{"compound": "Tl₂GaAlS₄", "space_group": "No. 82", "method": "r²SCAN+rVV10", "electron mass (in the ab plane) [m_e]": 0.40, "electron mass (along c) [m_e]": 0.51}
{"compound": "tetragonal perovskite cesium strontium chloride", "method": "r²SCAN+rVV10", "shear modulus [GPa]": 10.4, "Young's modulus [GPa]": 27.3, "Poisson ratio": 0.31, "density [g/cm³]": 3.14, "hydrostatic bulk modulus [GPa]": 23.5, "universal anisotropy index": 1.1}
{"compound": "CsRbGeSeS₂", "space_group": "No. 12", "method": "r²SCAN+rVV10", "volume [Å³ per atom]": 33.1}
{"compound": "Cs₆Fe₂O₅", "space_group": "No. 12", "method": "r²SCAN+U+rVV10", "gap slope with pressure [meV/GPa]": 120, "calculated gap slope with log volume [eV]": -3.93, "calculated least direct gap slope with log volume [eV]": -3.92, "log moment slope with log volume": 0.11, "hydrostatic bulk modulus [GPa]": 32.7}